Simulation summary

* RhPd8 in I4/mmm: PET-OMat-S (machine-learned potential) formation energy 0.02 eV per atom
* Zn₃S₂Se in P3m1, trigonal, (11-20) surface plane, d_slab = 5.8 Å: DFT-PBEsol ionization potential 5.87 eV
* HfV₂B₆ in P-31m, trigonal, Al_B, 1 in every 18 substituted: TM density of states within about 0.4 eV of the Fermi level 0.417 states/eV per atom
* Ga₄AlP₄Sb in Cm, monoclinic, (010) surface plane, d_slab = 5.9 Å: r²SCAN+rVV10+SOC (remark: doubtful: it includes the strain energy of another functional's geometry) surface energy 0.98 J/m²
* AgCuAl2Te4 in I-42m, (100) surface, 6.1 Å film: DFT (r2SCAN) ionization potential 5.26 eV
* TiMnO₄ in I-4m2, tetragonal, (100) surface plane, d_slab = 7.4 Å: vdW-DF-C09 electron affinity 5.76 eV
* Pd₄Ni₂Ge₂Si in Amm2, orthorhombic, (010) surface plane, d_slab = 5.4 Å: hybrid DFT (HSE06) density of states within about 0.2 eV of the Fermi level 0.259 states/eV per atom
* Hf₃Zr₃FeBi₂ in P-62m, hexagonal, Ta_Zr, doped with 11.1% tantalum: TASK density of states within about 0.4 eV of the Fermi level 0.640 states/eV per atom
* MgCd3Te4 in Pm, neutral Cd vacancy (site 3 of 3), 32-atom cell: r²SCAN+rVV10 (remark: doubtful: the moment doesn't fit the electron count, so bands are partly filled on this k-mesh) calculated widest gap near the Fermi level 1.514 eV, calculated gap between filled and empty levels 0.000 eV
* LuCuO₃ in R-3c, rhombohedral: DFT (r2SCAN) density 9.136 g/cm³, mean distance to the nearest neighbour 1.988 Å, lattice constant a 5.403 Å, lattice constant c 12.36 Å, mean distance from Lu to its 9 nearest neighbours 2.486 Å
* scheelite-type SrMoO₄, H_O, doped with 2.5% hydrogen: DFT (r2SCAN) (remark: doubtful: differences from other cells or methods may come from unequal k-meshes, smearings or other settings) largest spin moment on one atom 0.451 μB
* LaFeAl2O6 in R3, F substituting for O (site 1 of 2), 4.17% F: DFT (r2SCAN) (remark: not the ground state) net spin moment of the cell 19 μB, largest spin moment on one atom 4.000 μB
* HfCo₃Al₂ in P-3m1, trigonal: r²SCAN+rVV10 density of states within about 0.4 eV of the Fermi level 0.373 states/eV per atom, spin polarisation near the Fermi level 51.79 %, largest spin moment on one atom 0.972 μB
* Zn₃SSeTe in Imm2, orthorhombic, (100) surface plane, d_slab = 6.0 Å: DFT (r2SCAN) calculated smallest direct gap 1.962 eV
* BaAg₂BSe₄ in I-42m, tetragonal, (100) surface plane, d_slab = 13.6 Å: hybrid DFT (HSE06) density of states within about 0.2 eV of the Fermi level 0.295 states/eV per atom
* ordered Ga₂Se₁.₅Te₁.₅ in Cm, monoclinic: DFT (r2SCAN) formation energy -0.53 eV per atom
* NbW₂Rh₃Al₆ in Cmmm, orthorhombic: DFT (r2SCAN) formation energy -0.58 eV per atom
* MgGa2Te4 in I-42m: hybrid DFT (HSE06) formation energy -0.59 eV per atom
* Mg₅HfAu₆ in C2/m, monoclinic, (100) surface plane, d_slab = 7.0 Å: hybrid DFT (HSE06) density of states within about 0.2 eV of the Fermi level 0.369 states/eV per atom
* Ba2Pt5Cu5 in Pmmm, neutral Pt vacancy (next to 4 Cu and 4 Pt), 24-atom cell, from the pure elements: vdW-DF3-opt2 (remark: doubtful: it includes the strain energy of another functional's geometry) formation energy 1.84 eV
* Co₇Al in Fm-3m, cubic, Bᵢ⁰, simulation box of 32 atoms: hybrid DFT (HSE06) (remark: doubtful: the cells may be in different spin or electronic states, so their differences needn't come from the stated change) density of states within about 0.4 eV of the Fermi level 0.298 states/eV per atom, spin polarisation near the Fermi level -23.71 %, net spin moment of the cell 45.29 μB, largest spin moment on one atom 2.019 μB
* Ca2CdI6 in C2/m, sheet, 1 layer: r²SCAN+D3(BJ)-ATM electron affinity 3.61 eV
* Mg₃Pd₄Al₂ in P-3m1, trigonal, (10-11) surface plane, d_slab = 10.3 Å: DFT (r2SCAN) density of states within about 0.2 eV of the Fermi level 0.376 states/eV per atom
* In3Ga4PAs6 in P1, neutral Ga-on-As antisite (site 2 of 6), 28-atom cell: hybrid DFT (HSE06) calculated widest gap near the Fermi level 0.448 eV, calculated gap between filled and empty levels 0.000 eV